We ran r2SCAN on ZrO2 in the tetragonal P42/nmc phase with 3.12% anion-site N substitution and compensating vacancies on 1.56% of the O sites (clamped to the polar phase's (001) plane at +2% biaxial strain, in its own lowest orientation, Zr32O61N2 cell) (remark: the same calculation in r2SCAN+rVV10 missed its lab check; the tetragonal cell is distorted, and is tetragonal only on average) and found that its energy relative to the polar Pca21 film is -26.9 meV per formula unit.
When Sc on Hf's site next to Zr on Hf's site in monoclinic HfO2 (space group P21/c) (charge +1, spin 1, about C1 symmetry, nucleus: Hf with 7 O at 2.04 to 2.24 Å, 2.16 Å from the atom with the most spin) is calculated with PBEsol on HSE06 geometries, the net spin on the atom (in its Voronoi cell) is -0.009 electrons.
We ran harmonic transition-state theory on RPBE//rev-vdW-DF2 on the reaction cyclo[CH2CH2CH2CH2CH2CH2]* → cyclo[CH2CH2CH2CH2CH2CH]* + H* on Al/Ru-terminated RuAl(110) (remark: the reactant is unbound in this method, so this means little) and found that its log10 of the forward rate constant in s⁻¹ (200 °C) is 4.1, its log10 of the forward rate constant in s⁻¹ (300 °C) is 5.6 and its log10 of the forward rate constant in s⁻¹ (400 °C) is 6.7.
We ran HSE06 on O on N's site with added H near the interface of pseudomorphic Al0.25Ga0.75N on GaN(0001) (4.2 Å into the GaN from interface 1, the Ga face, (0001), of GaN against Al0.25Ga0.75N) (remark: one site in one model; the passivant doesn't stay bonded at the defect; not checked against measurements) and found that its passivation reaction energy (negative if exothermic) exchanging atoms with H2 molecules (Fermi level at mid-gap of GaN) is 1.26 eV.